{"formula": "monoclinic Pb2P2Se6 (lead hexaselenohypodiphosphate)", "sg": "P21/c, No. 14", "xc": "r²SCAN+rVV10", "shear modulus [GPa]": 16, "Young's modulus [GPa]": 41}
{"formula": "pyrochlore yttrium hafnate", "sg": "Fd-3m, No. 227", "xc": "DD-RSH-CAM with spin-orbit coupling", "calculated excess of the least direct gap over the band gap by DD-RSH-CAM [eV]": 0.00}